Calculated properties

compound	symmetry	system	functional	remark	result
monoclinic HfO2	P21/c	interstitial Co, net spin 1 μB at charge +2 and 2 μB at charge +1	hybrid DFT (HSE06)	a lower electronic state was found; the host also self-traps holes; such energies were too low in their lab check	vertical emission energy if radiative (hole capture at charge +1) 1.73 eV; vertical photoionization energy (hole release from charge +2) 4.37 eV
the aqueous reaction H2O + Sc(OH)2(OScF(OH)(H2O))(H2O) → ScF(OH)2(H2O) + Sc(OH)3(H2O)	-	undissociated molecules at 1 mol/L in pure water, no explicit solvent	PBE0-D3(BJ)/SMD//B3LYP-D4	checked against only a few measurements	Gibbs energy of reaction at 25 °C 42.9 kJ/mol
amorphous In-Ga-Zn-O (In:Ga:Zn = 1:1:2)	-	O atom (neighbours Ga at 1.80 Å (which has 4 O), Zn at 1.92 Å (4 O), In at 2.08 Å (5 O)), non-defective cell, melt-quench realization 2, spectrum broadened by 1 eV, photon energies calibrated using the experimental ZnO peak	r²SCAN with half a core hole	not checked against measurements; a learned potential made the glass	peak cross-section of the O K-edge absorption (the only peak) 1.36 Mb
cyclo-[C(C(C)(CH3))CHCHC(CH2)CHCH] on Ru(0001)	-	-	r²SCAN+rVV10//rev-vdW-DF2	the same calculation in rev-vdW-DF2 missed its lab check	formation energy (against CH4(g) and H2(g)) 8.03 eV
amorphous InGaZnO4	-	Ga atom (with a share of the trapped electrons; neighbours O at 1.90, 1.95 and 2.03 Å; nearest metal Zn at 2.57 Å; 1.79 Å from the defect) at an O vacancy holding one H (charge -1; as H on metal; the missing O was bonded to 2 Ga and 1 Zn; nearest metals Zn at 1.6 Å, Ga at 1.8 Å, Ga at 1.9 Å, Zn at 3.2 Å and In at 3.3 Å)	HSE06 ΔSCF on r²SCAN geometries	not checked against measurements; a learned potential made the glass; it may ionize in a larger cell; metals trap two of the electrons, and in HSE06 such forms are almost never as stable as charge +1; without the cell's charged background, about 0.2 eV higher per unit of positive charge	core-level Ga 2p binding-energy shift (relative to its element's mean in the defect-free film) -0.63 eV
CN-covered Al-terminated Al3Ti(110)	-	simulation cell of 1.4 nm² in the surface plane	rev-vdW-DF2	not checked against measurements; the surface itself rearranges; may be far too high, as forms that rebuild the surface were set aside	mean formation energy per adsorbate (7.1 per nm², against CH4(g), NH3(g) and H2(g)) 1.99 eV; mean formation energy per adsorbate (8.6 per nm², against CH4(g), NH3(g) and H2(g)) 2.10 eV
the gas-phase silylation AlH(CH3)2 + Si2H6 → Al(SiH3)(CH3)2 + SiH4	-	-	PBE0-D3(BJ)//ωB97X-D3(BJ)	not checked against measurements	activation enthalpy at 298 K (from separated reactants, singlet path) 43.5 kJ/mol
gaseous HfCl3(OPh)	-	-	PBE0-D3(BJ)	-	dipole moment 2.55 D; HOMO energy -7.20 eV; computed HOMO-LUMO gap 5.66 eV; zero-point energy 258.2 kJ/mol; standard entropy at 298 K 496 J/(mol K); harmonic wavenumber of the strongest infrared band 1320 cm-1
hydroxylated ZrO2(-111) in the monoclinic phase, with 4.5 bridging OH/nm²	-	reaction O-H* + HfCpCl3 → O-HfCl3* + CpH (HfCpCl3 = trichloro(cyclopentadienyl)hafnium), 1.33 nm² supercell, gas pressure 10 Pa	transition-state theory on ωB97M-V//r²SCAN+rVV10	r2SCAN+rVV10 missed its lab check on sticking probabilities; a higher saddle may lie on the way; includes a rearrangement of the surface	log10 of the net rate per site in s⁻¹, ignoring competing reactions (150 °C) -1.4; log10 of the net rate per site in s⁻¹, ignoring competing reactions (250 °C) 1.4; log10 of the net rate per site in s⁻¹, ignoring competing reactions (350 °C) 3.3; log10 of the net rate per site in s⁻¹, ignoring competing reactions (450 °C) 4.0
c-silicon	-	Au substitutional adjacent to an O interstitial defect, charge -1, Cs symmetry, local vibrational mode: the highest of 2, an asymmetric Si-O-Si stretch	PBEsol at r²SCAN's lattice	-	harmonic wavenumber (64-site cell, one k-point) 1062 cm-1
non-crystalline SiO2	-	one He atom, one amorphous cell, at its Si7O7 ring bottleneck, nearest atom 2.29 Å from the center in the gas-free matrix, minimum penetrant–matrix distance He–O 2.38 Å	rev-vdW-DF2 on r²SCAN+rVV10 geometries	not checked against measurements; a learned potential made the glass	barrier to permeation (highest point of the easiest path through the glass, relative to the free gas) 0.22 eV; barrier to diffusion (highest point of the easiest path through the glass, relative to the lowest site) 0.27 eV
amorphous Ga2O3 (a-Ga2O3)	-	Ga atom (bonded to 4 O at 1.81 to 1.89 Å), no defects, quench #1	HSE06 on r²SCAN geometries	such values missed their lab check; a learned potential made the glass	quadrupole coupling C_Q of ⁷¹Ga 19.9 MHz
W(110) surface covered by half a monolayer of oxygen on triply coordinated sites in a (2×1) pattern	-	reaction MoF6 → MoF5* + F*, lateral cell area: 1.13 nm²	optB88-vdW//r²SCAN+rVV10	not checked against measurements; other bonds change too	reaction energy (from the separated reactants to the adsorbed products) -1.37 eV
reaction CH3CH2CH2C* → CH3CH2CHC* + H* on Si-terminated ZrSi2(021) (axes c < a < b)	-	-	harmonic transition-state theory on optB88-vdW//rev-vdW-DF2	the same calculation in rev-vdW-DF2 missed its lab check on barriers	log10 of the forward rate constant in s⁻¹ (200 °C) 5.7; log10 of the forward rate constant in s⁻¹ (300 °C) 6.9; log10 of the forward rate constant in s⁻¹ (400 °C) 7.7; log10 of the backward rate constant in s⁻¹ (300 °C, per site at unit coverages) 6.5
In–N bond cleavage in In(OH)F(H2O)-NHIn(OH)2(H2O) (a cluster model of InN) by F⁻ in aqueous solution	-	pathway with the entering group first bound to the metal, at 1 M etchant with 3 more explicit waters	ωB97M-V/SMD//B3LYP-D4	this method missed its lab check; includes the metal's uptake of water; the metal may hold too few waters; forms with a further bridge, which can be much lower, were left out	Gibbs energy of the reactant complex relative to the separated reactants (25 °C) -13.2 kJ/mol; Gibbs energy of the first transition state relative to the separated reactants (In-F forms, 25 °C) 12.9 kJ/mol; Gibbs energy of the intermediate relative to the separated reactants (with the bond whole and a new group other than water on the metal, 25 °C) -26.6 kJ/mol; Gibbs energy of the second transition state relative to the separated reactants (In-N breaks, 25 °C) 38.4 kJ/mol; Gibbs energy of the product complex relative to the separated reactants (25 °C) -23.1 kJ/mol
molybdenum disilicide	I4/mmm	substrate-free layer, 0.78 nm thick, parallel to the (001) plane, conduction along [010] at 300 K, partitioned by atomic-sphere projection weights, slab of 6 atomic layers cleaved to leave Si 1.29 Å above the underlying Mo plane on each face, ordered array of 9.7 Cl adatoms per nm² on the upper face	DFT (r2SCAN)	the adsorbed atoms are so close that they probably repel and overlap	share of the ballistic conductance (layer 6 from the top, Si) 9.8 %
TaBr5	Pnma	-	rev-vdW-DF2	not checked against measurements	formation energy (from solid Ta and Br₂ gas) -1.18 eV per atom
Mo(110) at a terrace loading of 0.9 F/nm²	-	etch step *MoF + *F → MoF2(g) (the Mo is an adatom, and takes F from the terrace), lateral cell area of 1.12 nm²	RPBE//r²SCAN+rVV10	not checked against measurements; the open-shell product is less sure	reaction energy (to the separated products) 4.03 eV; desorption energy of the gaseous product 3.61 eV; desorption energy of the gaseous product (from its lowest adsorbed form found) 4.21 eV
amorphous In-Ga-Zn-O (In:Ga:Zn = 4:1:1)	-	O atom (bonded to 4 In; 2.49 Å from the defect) at an O vacancy (charge 0; the missing O was bonded to 4 In; nearest metals In at 1.7 Å, In at 1.9 Å, In at 2.4 Å, In at 2.7 Å and In at 3.5 Å)	LAK on r²SCAN geometries	such values missed their lab check; a learned potential made the glass	quadrupole coupling C_Q of ¹⁷O -1.10 MHz
gas-phase electron-impact dissociative ionization CClBr2I + e⁻ → Cl⁺ + CBr2I + 2e⁻	-	-	ωB97M-V//ωB97X-D3(BJ)	-	thermochemical threshold energy at 0 K 15.90 eV
gas-phase reaction P(OiPr)3 → PH(OiPr)2 + Me2CO	-	-	CCSD(T)//PBE0-D3(BJ)	not checked against measurements	activation enthalpy at 298 K (one step) 259.3 kJ/mol
4H-SiC	P63mc	P on Si's site next to a vacancy of C, 4H polytype, charge 0, spin 1/2, on the quasi-cubic site of C and the quasi-cubic site of Si, about Cs symmetry, nucleus: Si with 3 C at 1.89 to 1.98 Å, 3.01 Å from the atom with the most spin, mean of 2 alike	hybrid DFT (HSE06)	-	net spin on the atom (in its Voronoi cell) 0.093 electrons; net s spin on the atom (in its PAW sphere) 0.005 electrons; net p spin on the atom (in its PAW sphere) 0.015 electrons; net d spin on the atom (in its PAW sphere) 0.013 electrons
Ni2SbTe2	P63/mmc	cell and coordinates from the r²SCAN meta-GGA	r²SCAN + SOC	without dispersion, so weakly bound layers or chains may lie too far apart	mean Fermi velocity 4.74 ×10⁵ m/s
clean CoSi2(111) surface with Si–Co–Si trilayer termination	-	surface Si atom (bonded to 3 Co and Si, and to O of the adsorbate; level with the adsorbate-free surface's top heavy atom) beside reacted H2O2 (split into OH (on Si) and OH (on Co and Si)), θ = 0.91 nm⁻²	RPBE ΔSCF on r²SCAN+rVV10 geometries	its lab check passed, but had no case like this; other products may be lower	core-level Si 2p3/2 binding energy (from the Fermi level, calibrated to one measured line) 99.67 eV; core-level Si 2p3/2 binding-energy shift (relative to the substrate's own line) 0.17 eV